{"formula": "InGaZnO4 (amorphous, low density, 4.75 g/cm³)", "case": "O atom (bonded to 2 Ga and 1 Zn at 1.78 to 1.98 Å), sample 7, generated by quenching, no defect introduced", "xc": "HSE06 on r2SCAN geometries", "remark": "such values missed their lab check; a learned potential made the glass; the sign means little, as η is near 1", "electric quadrupole coupling constant C_Q of the O-17 nucleus [MHz]": -4.76}